Calculated properties

an O vacancy with 2 N in place of 2 O beside it near the interface of amorphous HfO2 on monolayer WS2, 1.1 Å into the amorphous HfO2 from interface 1 / TASK (remark: one site in one model; a metastable level in HSE06; involves a charge at which two N have bonded as N2 or its anion; a nearby site is lower; a lower state of another sort isn't counted; includes a wider rearrangement of the stack; the same calculation in HSE06 missed its lab check) / CTL (+3/+2) referenced to the VBM of single-layer WS$_{2}$: 1.26 eV